amorphous SiO2 with 4.1 OH per nm², reaction OH* + CF3COOH → O2CCF3* + H2O, 1.45 nm² cell, gas at 10 Pa | transition-state theory on HSE06-D3(BJ)//r2SCAN+rVV10 (remark: r2SCAN+rVV10 missed its lab check on sticking probabilities; one patch of a glass that a learned potential made; the slab has a lower form) | Arrhenius activation energy of the reaction from the adsorbed state (250 °C): 1.12 eV | log10 of the rate constant of the reaction from the adsorbed state in s⁻¹ (250 °C): 0.8 | log10 of the reverse rate constant in s⁻¹ (250 °C): 4.4 | log10 of the reaction probability per collision (250 °C): -8.6